DFT results

[DFT-HSE06] monoclinic C₁₄H₁₉N₂O₂ (Cc, no. 9): calculated VBM–CBM gap = 3.43 eV
[DFT-HSE06] rhombohedral CaSe (R3m, no. 160): calculated VBM–CBM gap = 3.12 eV; vs measured: CaSe (phase not stated): band gap = 3.85 eV (2 K, indirect, X-Γ)
[DFT-HSE06] MnN (P63/mmc): calculated VBM–CBM gap = 0.00 eV
[DFT-r2SCAN] monoclinic Ga₈Pd₃Sr₃ (C2/m, no. 12): calculated VBM–CBM gap = 0.00 eV
[DFT-HSE06] rhombohedral PtBa₂Si (R3m, no. 160): calculated VBM–CBM gap = 0.00 eV
[DFT-HSE06] tetragonal IrFe₃Sr₄O₁₂ (P4/m, no. 83): calculated VBM–CBM gap = 1.16 eV
[DFT-r2SCAN] tetragonal SnMn₆CrN₂ (P4/mmm, no. 123): calculated VBM–CBM gap = 0.00 eV
[DFT-HSE06] AlWO4 (Cmmm): calculated VBM–CBM gap = 1.76 eV
[DFT-HSE06] cubic PdRhP (F4̄3m, no. 216): calculated VBM–CBM gap = 0.00 eV
[DFT-r2SCAN] monoclinic Ni₃CrP₄ (Pm, no. 6): calculated VBM–CBM gap = 0.00 eV
[DFT-HSE06] Li4CrNbO6 (C2): calculated VBM–CBM gap = 4.27 eV
[DFT-HSE06] cubic HgS (Pm3̄n, no. 223): calculated VBM–CBM gap = 0.68 eV; vs measured: HgS (α (cinnabar, hexagonal), P3121): band gap = 2.0 eV
[DFT-HSE06] rhombohedral ReRbF₆ (R3̄m, no. 166): calculated VBM–CBM gap = 1.83 eV
[DFT-HSE06] monoclinic AlGaSe₃ (Cc, no. 9): calculated VBM–CBM gap = 2.51 eV
[DFT-HSE06] orthorhombic EuNd₃O₄Cl₄ (Pmm2, no. 25) (remark: 4f levels left out): calculated VBM–CBM gap = 2.86 eV
[DFT-HSE06] Ag3NbTe2S2 (Cmm2): calculated VBM–CBM gap = 1.74 eV
[DFT-HSE06] orthorhombic SnZnY₂Ge (Pmmn, no. 59): calculated VBM–CBM gap = 0.00 eV
[DFT-HSE06] tetragonal Au₄KCsP₂ (I4̄m2, no. 119): calculated VBM–CBM gap = 1.24 eV
[DFT-HSE06] Rb2TmYS4 (P2/m) (remark: 4f levels left out): calculated VBM–CBM gap = 3.24 eV
[DFT-HSE06] rhombohedral SnK₂Te₃O₁₂ (R3̄m, no. 166): calculated VBM–CBM gap = 2.87 eV
[DFT-r2SCAN] tetragonal Rh₁₂RuFe₃ (P4/mmm, no. 123): calculated VBM–CBM gap = 0.00 eV
[DFT-r2SCAN] BaIrAl2 (Cmcm): calculated VBM–CBM gap = 0.00 eV
[DFT-HSE06] monoclinic SnSc₆Si₂Se₃ (C2/m, no. 12): calculated VBM–CBM gap = 0.00 eV
[DFT-r2SCAN] triclinic Mg₂B₂O₅ (P1, no. 1): calculated VBM–CBM gap = 5.38 eV
[r²SCAN+rVV10] RbK3Au2As2 (Pm): calculated VBM–CBM gap = 1.21 eV
[DFT-HSE06] orthorhombic K₂Te₂O₇ (Imma, no. 74): calculated VBM–CBM gap = 2.27 eV
[DFT-HSE06] tetragonal NdTeF (P4/nmm, no. 129) (remark: 4f levels left out): calculated VBM–CBM gap = 1.13 eV
[DFT-r2SCAN] CaY5Ru4 (P4/mmm): calculated VBM–CBM gap = 0.00 eV
[DFT-HSE06] monoclinic Ba₃TeO₆ (P2₁/c, no. 14): calculated VBM–CBM gap = 5.19 eV
[DFT-HSE06] tetragonal TaBaO₂N (P4/mmm, no. 123): calculated VBM–CBM gap = 1.55 eV; vs measured: TaBaO2N (perovskite, Pm-3m): optical gap = 1.9 eV (powder, 298 K, diffuse reflectance onset)
[DFT-HSE06] Rb2NaNpO4 (P2/m): calculated VBM–CBM gap = 3.30 eV
[DFT-r2SCAN] FeZn15 (P-6m2): calculated VBM–CBM gap = 0.00 eV